First-principles data

When Sr8Cu3In4N5 (Immm, no. 71) is calculated with r²SCAN + SOC (remark: The undoped crystal's own electrons and holes change the coefficient by 10 μV/K or more up to 10²⁰ per cm³ at 300 K, up to 10²⁰ at 600 K and up to 10²¹ at 900 K, and the second set's often at heavier doping and lower temperature too. Those values, of which some even have their sign reversed, hang on the overlap, and on giving electrons and holes the same relaxation time. r2SCAN can close a real gap), the a-axis Seebeck coefficient α_a (undoped, T = 300 K) is -11 μV K⁻¹, the a-axis Seebeck coefficient α_a (undoped, T = 600 K) is -4 μV K⁻¹, the a-axis Seebeck coefficient α_a (undoped, T = 900 K) is 9 μV K⁻¹, the undoped thermopower at 300 K with ∇T along b is 67 μV K⁻¹, the undoped thermopower at 600 K with ∇T along b is 54 μV K⁻¹ and the undoped thermopower at 900 K with ∇T along b is 24 μV K⁻¹.